Formula & Case & Method & Remark & Result \\
\hline
hydroxylated (0001) surface of wurtzite ZnO with 5.6 bridging OH groups per nm² & F atom (bonded to Zn of the surface) of reacted ClF3 (split into ClF2 (on O and Zn) and F (on Zn)), adsorbed at a surface density of 0.92 × 10¹⁴ per cm² & PBEsol ΔSCF on r2SCAN+rVV10 geometries & its lab check passed, but had no case like this; the slab has an unscreened polarization field; the slab's own field lowers the top's lines by roughly 0.2 eV against the substrate's; other products may be lower & core-level F 1s binding energy (from the vacuum level of the adsorbate-free surface, calibrated to one measured line) 686.77 eV \\
O_1 on W(100) & - & RPBE & the same calculation in r2SCAN+rVV10 missed its lab check on barriers & hopping diffusion barrier in the easiest direction 0.515 eV; hopping diffusion barrier in the second easiest direction 0.570 eV \\
9.8 Cl atoms nm⁻² on initially bare Si0.5Ge0.5(100) with p(2×2) buckled dimers & removal of one surface atom as GeCl4(g), 1.23 nm² slab cell & rev-vdW-DF2//r2SCAN+rVV10 & not checked against measurements; a rebuilt layer, which a real surface needn't reach; an upper bound; one random arrangement of the alloy & removal energy (at the easiest site found, with any ligands taken from the surface) 2.95 eV \\
F⁻ attack on a SiF3-OSiH3 cluster representing SiO2 with Si–O bond rupture in aqueous medium & plus 4 explicit H2O, etchant conc. 1 M, proceeding associatively & r2SCAN-D4/SMD//B3LYP-D4 & this method missed its lab check; no saddle was found, so a constrained structure stands in for it & Gibbs energy of the first transition state relative to the separated reactants (Si-F forms, 25 °C) 21.2 kJ/mol \\